| Compound | Space group | System | Functional | Remark | Electronic density of states near the Fermi level (within about 0.4 eV) [states/eV per atom] |
|---|---|---|---|---|---|
| PtPdGeSi | Pmc21 | - | optB88-vdW | - | 0.280 |
| C1 Hf1 N1 Ti1 | R3m | neutral missing hafnium atom, 28-atom supercell | GGA-PBE | - | 0.202 |
| Ge1 Si2 Sn1 | Pmma | arsenic at the tin position, 25% As doping | DFT-LDA | doubtful | 0.225 |
| C1 N2 Ti3 | C2/m | neutral missing carbon atom, 30-atom supercell | GGA-PBE | - | 0.352 |
| orthorhombic RuB2 | - | neutral missing ruthenium atom, 24-atom supercell | rev-vdW-DF2 | - | 0.264 |
| Al13 Os4 | C2/m | - | GGA-PBE | - | 0.253 |
| δ-TiH2 | Fm-3m | neutral missing titanium atom, 48-atom supercell | GGA-PBEsol | - | 0.419 |
| C1 Hf1 N2 Zr2 | P3m1 | neutral hafnium on the zirconium site (next to 6 N), 24-atom supercell | GGA-PBE | - | 0.296 |
| C5 Ta8 | R-3m | neutral missing tantalum atom (4-fold site), 26-atom supercell | r²SCAN | - | 0.411 |
| Sb2 Sr1 Zn2 | P-3m1 | neutral strontium on the zinc site, 30-atom supercell | GGA-PBEsol | - | 0.063 |
| C1 N3 Ti4 | Cmmm | - | GGA-PBE | - | 0.375 |
| C2 Nb1 Ta1 | P4/mmm | - | GGA-PBEsol | - | 0.336 |
| Ge1 Sb1 Sc1 Te4 | Cm | - | rev-vdW-DF2 | doubtful | 0.126 |
| TiGaAl | I41md | neutral Ti-on-Al antisite (next to 2 Al, 6 Ga and 4 Ti), 24-atom cell | DFT-LDA | - | 0.520 |
| C2 Ti1 V1 | R-3m | - | GGA-PBE | - | 0.402 |
| TiMoN | I-4m2 | C substituting for N (next to 2 Mo and 4 Ti), under +0.8% of biaxial strain in the (001) plane, 25% C | WC | - | 0.696 |
| Ni2 Ru3 Si10 | Immm | - | GGA-PBE | - | 0.409 |
| Nb1 Re1 Si1 | P31m | neutral missing silicon atom (6-fold site), 27-atom supercell | LAK | - | 0.338 |
| tetragonal Nb5Ge3 | - | bismuth at the germanium position (9-fold site), 16.7% Bi doping | r²SCAN | - | 0.474 |
| S1 Se3 Ta2 | P3m1 | neutral missing tantalum atom (next to 6 Se), 24-atom supercell | PBE+D3(BJ) | - | 0.514 |
| NiS | P-3m1 | neutral S-on-Ni antisite, 36-atom cell | GGA-PBEsol | - | 0.745 |
| Au3 Ca3 P1 Sb2 | P-6 | - | WC | - | 0.121 |
| Ag1 Al2 Cu1 | P4mm | lithium at the silver position, 25% Li doping | rSCAN | - | 0.320 |
| C2 N4 Nb3 Ta3 | Cm | neutral missing tantalum atom (next to 1 C and 5 N), 36-atom supercell | r2SCAN+SOC | - | 0.311 |